{"compound": "isolated Br atom on suspended pristine monolayer h-BN", "system": "at the transition state for passing through", "method": "r2SCAN+rVV10", "remark": "bonds of the sheet break open", "net spin magnetic moment μ_s [Bohr magnetons]": 1}
{"compound": "the gas-phase protolysis TaBr5 + HI → TaBr4I + HBr", "method": "ωB97X-D3(BJ)", "distance between the Ta and Br atoms of the reacting bond in the first reactant [angstrom]": 2.46, "MBO of the reacting Ta–Br bond in reactant 1": 1.15, "q_Hirshfeld(Ta) in the first reactant [e]": 0.48, "d(H–I) of the reacting bond in the second reactant [angstrom]": 1.61, "Mayer's bond order for the reacting hydrogen-iodine bond in the second-listed reactant": 0.99}
{"compound": "anatase TiO2 with 4 In for Ti and 2 O vacancies in 8 formula units", "system": "lowest arrangement found, stress-free, space group C2/m, the ideal anatase cell's axes a ≤ b", "method": "r2SCAN+rVV10", "remark": "not checked against measurements; the anatase cell is partly reconstructed", "length of lattice vector a [angstrom]": 3.592, "b lattice parameter [angstrom]": 4.001, "c-axis length [angstrom]": 10.727, "cell volume per formula unit [Å^3]": 37.34, "maximum lattice angle deviation from 90° [deg]": 13.9}
{"compound": "amorphous InGaZnO4 (cooled at 3 K/ps)", "system": "Zn atom (bonded to 4 O; to 5 O without the defect; 3.54 Å from the defect) at interstitial H (charge -1; as a hydroxyl; nearest metals Ga at 2.4 Å, Zn at 2.6 Å, Ga at 2.6 Å, In at 2.7 Å and In at 2.9 Å)", "method": "HSE06 on r2SCAN geometries", "remark": "such values missed their lab check; a learned potential made the glass; metals trap two of the electrons, and in HSE06 such forms are almost never as stable as charge +1; includes a lasting rearrangement of the glass", "⁶⁷Zn NMR quadrupolar coupling parameter C_Q [MHz]": 18.6}